| crystal | case | functional | remark | result |
|---|---|---|---|---|
| SiO₂(101) surface (α-cristobalite) bearing 4.9 OH/nm² as single silanols | reaction O-Mn(EtCp)* + H2S → O-Mn(SH)* + EtCpH (co-reactant's ligand exchange; following O-H* + Mn(EtCp)2 → O-Mn(EtCp)* + EtCpH; the grafted Mn is bonded to one O and one OH of the surface), surface cell area 1.63 nm² | transition-state theory on HSE06-D3(BJ)//r2SCAN+rVV10 | r2SCAN+rVV10 missed its lab check on barriers; the products lie above the transition state | log₁₀ of the rate of crossing the barrier from the gas, per free site, in s⁻¹, at p = 1 Torr and T = 100 °C 2.6; log₁₀ of the rate of crossing the barrier from the gas, per free site, in s⁻¹, at p = 1 Torr and T = 200 °C 2.5; log₁₀ of the rate of crossing the barrier from the gas, per free site, in s⁻¹, at p = 1 Torr and T = 300 °C 2.5; log₁₀ of the rate of crossing the barrier from the gas, per free site, in s⁻¹, at p = 1 Torr and T = 400 °C 2.5; lg(k/s⁻¹), adsorbed state → TS, at 100 °C 5.8; lg(k/s⁻¹), adsorbed state → TS, at 200 °C 7.1 |
| dimerized Si(100)-(2×1) with one terminal Si-Br bond per dimer atom | etch step (*Si)2SiBr2 + H2O(g) → (*Si)SiBr2(OH) + *SiH (H2O breaking the Si-Si back bond; once the site has reacted with 1 Br2), 1.18 nm² supercell | transition-state theory on r2SCAN+rVV10 | this method missed its lab check on barriers; includes the strain of a crowded layer; one ligand starts as a bridge to another atom; other bonds change too | base-10 logarithm of the reaction rate in s⁻¹ per unoccupied site, starting from the gaseous reactant at 1 Torr and 25 °C -5.0; base-10 logarithm of the reaction rate in s⁻¹ per unoccupied site, starting from the gaseous reactant at 1 Torr and 250 °C -2.5; base-10 logarithm of the reaction rate in s⁻¹ per unoccupied site, starting from the gaseous reactant at 1 Torr and 600 °C -1.0; log₁₀[k(25 °C)/s⁻¹] for reaction from the adsorbed complex 0.9; log₁₀[k(250 °C)/s⁻¹] for reaction from the adsorbed complex 4.8 |
| hydrogen-terminated germanium (110) with one Ge-H bond per top-layer atom | etch step Br2(g) → Br (on a further Ge and a further Ge) + Br (on a further H), with the surface's Ge-Ge and Ge-H parted, which frees HBr (the first reaction of Br2 near the Ge-Ge back bond of (*Ge)(*GeH)2GeH), 1.36 nm² supercell | transition-state theory on r2SCAN+rVV10 | this method missed its lab check on barriers; another bond may react more easily | base-10 logarithm of the reaction rate in s⁻¹ per unoccupied site, starting from the gaseous reactant at 1 Torr and 25 °C -4.7; base-10 logarithm of the reaction rate in s⁻¹ per unoccupied site, starting from the gaseous reactant at 1 Torr and 250 °C -2.0; base-10 logarithm of the reaction rate in s⁻¹ per unoccupied site, starting from the gaseous reactant at 1 Torr and 600 °C -0.4; log₁₀[k(25 °C)/s⁻¹] for reaction from the adsorbed complex 0.2; log₁₀[k(250 °C)/s⁻¹] for reaction from the adsorbed complex 5.3; log₁₀[k(600 °C)/s⁻¹] for reaction from the adsorbed complex 7.9 |
| β-phase Si₃N₄(0001) at coverages of 6.0 NH₂ nm⁻² and 6.0 NH nm⁻² | reaction N-H* + Si(NCO)4 → N-Si(NCO)3* + HNCO (first ligand exchange), 1.50 nm² surface cell | transition-state theory on HSE06-D3(BJ)//r2SCAN+rVV10 | r2SCAN+rVV10 missed its lab check on barriers | base-10 logarithm of the forward reaction rate (s⁻¹ per vacant site) for the gaseous reactant at 1 Torr and 100 °C 3.1; base-10 logarithm of the forward reaction rate (s⁻¹ per vacant site) for the gaseous reactant at 1 Torr and 200 °C 1.7; base-10 logarithm of the forward reaction rate (s⁻¹ per vacant site) for the gaseous reactant at 1 Torr and 300 °C 0.9; base-10 logarithm of the forward reaction rate (s⁻¹ per vacant site) for the gaseous reactant at 1 Torr and 400 °C 0.3; log10(k_f/s⁻¹) at 100 °C starting from the adsorbed pre-reaction complex 8.9; log10(k_f/s⁻¹) at 200 °C starting from the adsorbed pre-reaction complex 9.7 |